formula, symmetry, system, functional, remark, energy of substitution [eV]
RbK2Cu3As2, R-3m, "Sn substituting for As, 1 in 8", r2SCAN+D3(BJ)-ATM, -, 2.2
HgZnTe2, P1, "Bi substituting for Zn (site 1 of 3), 1 in 6", r2SCAN, doubtful, 2.0
CuAl2-type Ta2Ni, -, "sodium at the tantalum position (Na_Ta), 1 in 16", BEEF-vdW, doubtful: it includes the strain energy of another functional's geometry, 3.3
trigonal SrSnGe, "P3m1, trigonal", "indium at the tin position (In_Sn), 1 in 9", rev-vdW-DF2, doubtful, -0.1
tetragonal La2TaIr3Si4, "P-4m2, tetragonal", "niobium at the tantalum position (Nb_Ta), 1 in 4", HSE06, -, -0.1
tetragonal Ga7P2As5, "I-4m2, tetragonal", "tellurium at the arsenic position (Te_As) (site 3 of 3), 1 in 10", PBEsol, doubtful, 1.1
hexagonal SrTa4O11, "P6_322, hexagonal", "palladium at the tantalum position (Pd_Ta) (site 1 of 2), 1 in 8", SevenNet-l3i5 (machine-learned potential), -, 10.6
δ-Al3Ni2, P-3m1, "Ga substituting for Ni, 1 in 12", PBEsol, -, 1.5
gamma′-Ni3Al, -, "cobalt at the aluminum position (Co_Al), 1 in 8", PBEsol, -, 1.9
monoclinic ordered Mg0.125Cd0.875Te, "Cm, monoclinic", "chlorine at the tellurium position (Cl_Te) (site 3 of 8), 1 in 24", r2SCAN+D4+SOC, doubtful: it includes the strain energy of another functional's geometry, 0.5
Ca2Ta2O7, Fd-3m, "S substituting for O (next to 2 Ta), 1 in 28", PBEsol, -, 4.5
NaAg2Cl3, I4/mmm, "Se substituting for Cl (next to 5 Ag and 1 Na), 1 in 15", r2SCAN, -, 1.8
1T-NbS2, P-3m1, "Zn substituting for Nb, 1 in 9", r2SCAN-L, doubtful: it includes the strain energy of another functional's geometry, 2.5
Ca2ZrO4, Pbam, "H substituting for O (5-fold site), 1 in 16", BEEF-vdW, -, 6.1
FePd6In, P4/mmm, "Tl substituting for In, 1 in 4", MACE-MPA-0 (machine-learned potential), -, 1.0
SnSi2N4, Cc, "O substituting for N (site 2 of 4), 1 in 16", PBEsol, -, -1.1